DFT-PBEsol predicts that a neutral tin antisite on the silicon site (Sn_Si) (site 1 of 3) in trigonal ordered Sn0.0625Si0.4375Ge0.5 (space group P3m1) (32 atoms per supercell, pure elements as reference) has a formation energy of 0.20 eV.

DFT-PBEsol predicts that neutral interstitial lithium (Li_i) in tetragonal ordered In0.25Ga0.5Al0.25As (space group I-42m) (32 atoms per supercell, pure elements as reference) has a formation energy of 0.02 eV.

rev-vdW-DF2 gives a neutral Y-on-Pd antisite in Y2PdAuAl4 (space group Amm2) (32-atom cell, from the pure elements) (remark: doubtful: it includes the strain energy of another functional's geometry) a formation energy of 4.05 eV.

PET-OMAD-S (machine-learned potential) predicts that a neutral niobium vacancy (V_Nb) in orthorhombic Hf2ZrNbN4 (space group Pmm2) (32 atoms per supercell, pure elements as reference) has a formation energy of 0.96 eV.

DFT-PBEsol gives a neutral tantalum vacancy (V_Ta) (next to 12 Fe and 4 Ta) in trigonal MgTa3Fe8 (space group P3m1) (36 atoms per supercell, pure elements as reference) (remark: doubtful: the cells may be in different spin or electronic states, so their differences needn't come from the stated change) a formation energy of 3.43 eV.

DFT (LDA) gives a neutral Ni interstitial in Ni2AuInSb (space group P3m1) (45-atom cell, from the pure elements) (remark: doubtful: it includes the strain energy of another functional's geometry) a formation energy of -0.07 eV.

DFT (LDA) gives neutral interstitial hydrogen (H_i) in triclinic ordered Sn1.5Si2.5Ge3C (space group P1) (32 atoms per supercell, pure elements as reference) (remark: doubtful: it includes the strain energy of another functional's geometry) a formation energy of -1.27 eV.

r²SCAN-L predicts that neutral interstitial helium (He_i) in monoclinic Hf2FeSi2 (space group C2/m) (30 atoms per supercell, pure elements as reference) (remark: doubtful: it includes the strain energy of another functional's geometry) has a formation energy of 2.92 eV.

vdW-DF-cx gives a neutral molybdenum vacancy (V_Mo) in tetragonal MoCo2Ni (space group I4/mmm) (32 atoms per supercell, pure elements as reference) (remark: doubtful: it includes the strain energy of another functional's geometry) a formation energy of 3.37 eV.

rSCAN predicts that a neutral Pd vacancy in Zr2Nb2Pd (space group I4/mmm) (25-atom cell, from the pure elements) (remark: doubtful: it includes the strain energy of another functional's geometry) has a formation energy of 2.45 eV.

GAM predicts that neutral interstitial lithium (Li_i) in monoclinic Ge5Si2C (space group Cm) (32 atoms per supercell, pure elements as reference) (remark: doubtful: it includes the strain energy of another functional's geometry) has a formation energy of 0.93 eV.

mBEEF predicts that a neutral tellurium antisite on the niobium site (Te_Nb) in 2H-NbTe2 (24-atom supercell, Te-rich conditions) (remark: doubtful: it includes the strain energy of another functional's geometry) has a formation energy of 1.23 eV.

DFT (r2SCAN) predicts that a neutral sulfur vacancy (V_S) (next to 1 Cd and 3 Zn) in monoclinic ordered Cd0.4Zn0.6S0.6Se0.4 (space group Cm) (30 atoms per supercell, pure elements as reference) has a formation energy of 3.48 eV.

SCAN predicts that a neutral chlorine antisite on the thallium site (Cl_Tl) in orthorhombic Tl2PdClBr3 (space group Amm2) (28 atoms per supercell, pure elements as reference) (remark: doubtful: it includes the strain energy of another functional's geometry) has a formation energy of 2.69 eV.

PET-OMAD-S (machine-learned potential) predicts that neutral interstitial carbon (C_i) in tetragonal Hf2Pd9Bi (space group P4/mmm) (24 atoms per supercell, pure elements as reference) has a formation energy of 2.68 eV.

PET-OMat-S (machine-learned potential) gives a neutral platinum vacancy (V_Pt) in orthorhombic Co2PtNi3 (space group Amm2) (36 atoms per supercell, pure elements as reference) a formation energy of 1.74 eV.